Simulation summary

Task: estimate the BEEF-vdW result for As substituting for O (site 5 of 5) in Ba2NiTe4O10Cl2 (space group P-1) (1 in 20).
Answer: M_tot per cell 2.998 μ_B and largest local spin magnetic moment μ_spin 1.526 μ_B

Q: What does PBEsol+U give for a Sc(Ta) center in Ta2O5 (space group Cmmm, orthorhombic) (1 out of 12) (remark: doubtful: the moment doesn't fit the electron count, so bands are partly filled on this k-mesh)?
A: The M_tot per cell is 0.813 μ_B and the largest local spin magnetic moment μ_spin is 0.344 μ_B.

Task: estimate the r2SCAN result for a neutral Al(Ba) center in BaAlBO3F2 (space group P63/m, hexagonal) (48-site supercell).
Answer: M_tot per cell 1 μ_B and largest local spin magnetic moment μ_spin 0.165 μ_B

Q: What does r²SCAN+D3(BJ) give for a S(Br) center (site 1 of 3) in C6NH6Br3 (space group P21/m, monoclinic) (1 out of 6)?
A: The M_tot per cell is 0.999 μ_B and the largest local spin magnetic moment μ_spin is 0.379 μ_B.